First-principles data

According to r2SCAN+rVV10, Y3SiTe2 in Immm, #71 has a shear modulus G of 42 GPa and a Young's modulus (Y) of 105 GPa. At the r2SCAN+rVV10 level, Ag2HgSnSe3S in Cm shows a shear modulus G of 11 GPa and a Young's modulus (Y) of 31 GPa. According to r2SCAN+rVV10, InBiS2 in P21/m, #11 has a shear modulus G of 16 GPa and a Young's modulus (Y) of 43 GPa. According to r2SCAN meta-GGA, Ni12Mn3Ta in P4/mmm, #123 has a shear modulus G of 100 GPa and a Young's modulus (Y) of 255 GPa.